DFT results

1. KCrS2 in R-3m: DFT (r2SCAN) mean K Bader volume 19.6 Å³, mean Cr Bader volume 10.1 Å³, mean S Bader volume 26.0 Å³
2. tetragonal CrFeN2 in I-42d: DFT (r2SCAN) mean Fe Bader volume 10.0 Å³, mean Cr Bader volume 8.6 Å³, mean N Bader volume 12.3 Å³
3. triclinic CoFe3O24P6V2 in P1: r2SCAN+U mean Co Bader volume 7.7 Å³, mean Fe Bader volume 7.5 Å³, mean V Bader volume 9.0 Å³, mean P Bader volume 2.8 Å³, mean O Bader volume 14.8 Å³
4. cubic F8Hg3Pb in Pm-3m: DFT (r2SCAN) mean Pb Bader volume 19.6 Å³, mean Hg Bader volume 17.6 Å³, mean F Bader volume 13.2 Å³
5. triclinic Cr2NiO24P6V3 in P1: r2SCAN+U mean Ni Bader volume 8.7 Å³, mean Cr Bader volume 8.8 Å³, mean V Bader volume 7.5 Å³, mean P Bader volume 2.8 Å³, mean O Bader volume 14.6 Å³
6. SrMgCo(PO4)2 in P-1: r2SCAN+U mean Sr Bader volume 17.0 Å³, mean Mg Bader volume 5.0 Å³, mean Co Bader volume 9.2 Å³, mean P Bader volume 2.8 Å³, mean O Bader volume 14.6 Å³
7. orthorhombic InMo2O8Tl in Pnma: DFT (r2SCAN) mean Tl Bader volume 30.1 Å³, mean In Bader volume 11.5 Å³, mean Mo Bader volume 11.0 Å³, mean O Bader volume 16.7 Å³
8. orthorhombic Cu2Pd2Zn7 in Imm2: DFT (r2SCAN) mean Pd Bader volume 17.9 Å³, mean Cu Bader volume 13.1 Å³, mean Zn Bader volume 13.0 Å³